First-principles data

Calculations on gaseous SnHMe3⁺ (doublet, cation of: hydridotrimethyltin) with ωB97X-D3(BJ) yield a largest ∠C–Sn–H of 118 degrees.